Computed values

At the r2SCAN level, BiPdSbO<sub>6</sub> in P312 shows a wavenumber ν̃ of the most intense IR line of 502 cm-1, a highest infrared intensity among the vibrational modes of 4058 km/mol, a combined IR intensity of all vibrational modes of 7874 km/mol and a highest polar longitudinal optical phonon frequency of 649 cm-1.
According to r2SCAN, Sr<sub>5</sub>NbN<sub>5</sub> in Pbcm has a wavenumber ν̃ of the most intense IR line of 568 cm-1, a highest infrared intensity among the vibrational modes of 1871 km/mol, a combined IR intensity of all vibrational modes of 10675 km/mol and a highest polar longitudinal optical phonon frequency of 775 cm-1.
At the r2SCAN+rVV10 and r2SCAN level, HfGeTe<sub>4</sub> in Cmc2<sub>1</sub> shows a wavenumber ν̃ of the most intense IR line of 177 cm-1, a highest infrared intensity among the vibrational modes of 170 km/mol, a combined IR intensity of all vibrational modes of 611 km/mol and a highest polar longitudinal optical phonon frequency of 230 cm-1.
At the r2SCAN level, SrBiCuOSe<sub>2</sub> in P2<sub>1</sub>/m shows a wavenumber ν̃ of the most intense IR line of 528 cm-1, a highest infrared intensity among the vibrational modes of 840 km/mol, a combined IR intensity of all vibrational modes of 2846 km/mol and a highest polar longitudinal optical phonon frequency of 580 cm-1.
At the r2SCAN level, BaAsO<sub>3</sub> in P1 shows a wavenumber ν̃ of the most intense IR line of 690 cm-1, a highest infrared intensity among the vibrational modes of 441 km/mol, a combined IR intensity of all vibrational modes of 2593 km/mol and a highest polar longitudinal optical phonon frequency of 894 cm-1.
According to r2SCAN+rVV10 and r2SCAN, YPSe<sub>3</sub>S in P-1 has a wavenumber ν̃ of the most intense IR line of 516 cm-1, a highest infrared intensity among the vibrational modes of 321 km/mol, a combined IR intensity of all vibrational modes of 1429 km/mol and a highest polar longitudinal optical phonon frequency of 533 cm-1.
According to r2SCAN+U+rVV10 and HSE06, Co(H<sub>3</sub>PO<sub>4</sub>)<sub>2</sub>(H<sub>2</sub>PO<sub>4</sub>)<sub>2</sub> in P-1 has a wavenumber ν̃ of the most intense IR line of 2391 cm-1, a highest infrared intensity among the vibrational modes of 10137 km/mol, a combined IR intensity of all vibrational modes of 41853 km/mol and a highest polar longitudinal optical phonon frequency of 3485 cm-1.
According to r2SCAN, Zn<sub>3</sub>InAlO<sub>6</sub> in R3m has a wavenumber ν̃ of the most intense IR line of 452 cm-1, a highest infrared intensity among the vibrational modes of 1620 km/mol, a combined IR intensity of all vibrational modes of 6530 km/mol and a highest polar longitudinal optical phonon frequency of 743 cm-1.